Computed values

[DFT (PBE)] Al1 C1 Sc1 Te1(11-20) slab [R3m], 11.4 Å film (remark: doubtful: it includes the strain energy of another functional's geometry): E_surf = 0.54 J m-2
[DFT (r2SCAN)] Al1 As4 In5 P2 [Pm], arsenic-site tellurium (TeAs) (site 2 of 4), 1 in 8 (remark: doubtful): substitution energy E_sub = 0.83 eV